{"formula": "LaB2C6", "sg": "P6/mmm, hexagonal", "xc": "r²SCAN", "remark": "doubtful: the cell and its end members may not have kept one structure", "excess enthalpy over a mechanical mixture of P6/mmm LaC8 and P6/mmm LaB8 [meV atom⁻¹]": -325.5}